{"compound": "InP", "system": "N_P-O_P pair, charge 0, Cs symmetry, local vibrational mode: the 6th highest of 6, in a phonon gap", "method": "r2SCAN meta-GGA", "fractional contribution of the defect's oxygen atom to the kinetic energy of the mode": 0.60, "normalized kinetic energy distribution (KED) weight in the mode for a neighboring In atom 2.20 Å away from the defect's O": 0.11, "fraction of the mode's kinetic energy on an In atom 2.21 Å from the defect's O (larger fraction of 2 such atoms)": 0.07, "fraction of the mode's kinetic energy on an In atom 2.21 Å from the defect's O (smaller fraction of 2 such atoms)": 0.07, "normalized kinetic energy distribution (KED) weight in the mode for a neighboring In atom 2.27 Å away from the defect's N": 0.02, "displacement angle θ relative to ⟨111⟩ (defect O) [°]": 1}
{"compound": "wurtzite AlN with B replacing Al at the 180° domain wall on (11-20)", "system": "armchair-type inversion boundary, defect charge 0, wall area per defect 107 Å²", "method": "r2SCAN on r2SCAN+rVV10 geometries", "remark": "not checked against measurements", "defect binding energy at the domain wall, where positive values favor binding [eV]": 0.219, "absolute difference in defect energy between the two domains [eV]": 0.000}